DFT results

compound & case & method & remark & lower bound for the base-10 logarithm of the ratio of uptake rates on H-passivated Si versus SiO2 at 150 °C & log10 uptake rate ratio (H-terminated Si/SiO2, 150 °C, upper bound) \\
\hline
Si(100)-(2×1) surface with two H per dimer (one on each atom) versus an amorphous SiO2 surface with 4.1 OH sites per nm² & initial uptake of bis(acetylacetonato)dicarbonylruthenium with no inhibitor, P_prec = 10 Pa & transition-state theory on ωB97M-V//r²SCAN+rVV10 (no better than guessing on published processes) & r2SCAN+rVV10 missed its lab check on sticking probabilities; first steps on ideal surfaces, not a film's selectivity; one patch of a glass that a learned potential made; the limits are for a further step that takes 1 s or no time; the slab has a lower form; this approach missed its lab check on selectivity; uptake on H-terminated Si may be too low; uptake on SiO2 is rough & -11.3 & -6.7 \\